First-principles data

Crystal  Space group  System  Method  Result
baddeleyite-type NbON  P21/c  -  r²SCAN with the gap of HSE06, with independent particles  extinction coefficient k of the film at 248 nm 1.52; n$_{film}$(248 nm) 3.04
ReRh3Be16Al4  P-43m  -  r²SCAN  heat of formation -0.50 eV atom⁻¹
K$_3$TaO$_4$  #13  gap: G0W0  the Bethe-Salpeter equation (on r²SCAN's bands)  Bethe-Salpeter binding energy E$_b$ of the first singlet exciton 1.382 eV; energy of the first bright exciton relative to the lowest singlet exciton 116 meV; energy of the first non-dark singlet exciton relative to the lowest singlet 57 meV; first bright exciton's total oscillator strength 0.17 per nm³; polarization-maximized oscillator strength of the lowest bright excitonic transition 0.5 per nm³; singlet–triplet energy gap ΔE$_{ST}$ 375.9 meV
kesterite Cu$_2$ZnSiTe$_4$  -  temperature: 600, bands: hse06, carriers: holes, doping: 19  strained cells' levels (r²SCAN, without spin-orbit coupling)  hole deformation potential 2.0 eV
PtGe$_2$  #58  -  r²SCAN  shear modulus 59 GPa; tensile modulus 154 GPa
orthorhombic LaInO3  Pnma  -  HSE  calculated band gap 4.34 eV
Ta$_8$O  #139  -  r²SCAN, intrinsic part, bands filled at 300 K  intrinsic spin Hall conductivity calculated with r²SCAN -520 ħ/e S/cm; r2SCAN spin Hall conductivity with spin polarization parallel to the spin current 20 ħ/e S/cm
LaCu$_3$Mo$_6$As$_2$S$_6$  #148  -  r²SCAN  shear modulus 44 GPa; tensile modulus 116 GPa